Calculated properties

With DFT-r2SCAN, we obtain for HgAsP (space group P1) an energy of formation of 0.08 eV per atom.
Calculations on CaBeNbN3 (space group P21/m) with DFT-r2SCAN yield an energy of formation of -1.26 eV per atom.
Calculations on Zr2Ru5SiB2 (space group P4/mbm) with DFT-r2SCAN yield an energy of formation of -0.77 eV per atom.
With DFT-r2SCAN, we obtain for the Y-Pd-Al compound YPd2Al3 (space group P6/mmm) an energy of formation of -0.90 eV per atom.
With r²SCAN+rVV10, we obtain for TaMo4S10 (tantalum molybdenum sulfide) (space group P1) an energy of formation of -1.03 eV per atom.
With DFT-r2SCAN, we obtain for Ho2OSeF2 (space group P63/m) an energy of formation of -3.77 eV per atom.
Calculations on the Ta-Pt-Zn compound TaPt8Zn2 (space group C2/m) with DFT-r2SCAN yield an energy of formation of -0.50 eV per atom.
With DFT-r2SCAN, we obtain for TaCoB3 (tantalum cobalt boride) (space group Cmcm) an energy of formation of -0.55 eV per atom.
Calculations on Ta4Nb3Re (space group P4/mmm) with DFT-r2SCAN yield an energy of formation of -0.13 eV per atom.
Calculations on Na3IrCl7 (sodium iridium chloride) (space group Cm) with r²SCAN+rVV10 yield an energy of formation of -1.41 eV per atom.
Experimentally, YAlO3 (perovskite, Pnma) has a formation enthalpy of -1813.4 kJ/mol (298 K). With DFT-r2SCAN, we obtain for YAlO3 (yttrium aluminum oxide) (space group Cmcm) an energy of formation of -3.56 eV per atom.
With DFT-r2SCAN, we obtain for ScFe4P12 (space group Im-3) an energy of formation of -0.47 eV per atom.
Calculations on K2CrF6 (potassium chromium fluoride) (space group P63mc) with r²SCAN+U yield an energy of formation of -2.98 eV per atom.
Calculations on La3GdO (lanthanum gadolinium oxide) (space group Pm-3m) with r²SCAN+rVV10 yield an energy of formation of -1.26 eV per atom.
Calculations on NaPaBrCl4 (space group C2/m) with r²SCAN+rVV10 yield an energy of formation of -2.08 eV per atom.
Calculations on AgAl5Te8 (space group P-42m) with r²SCAN+rVV10 yield an energy of formation of -0.48 eV per atom.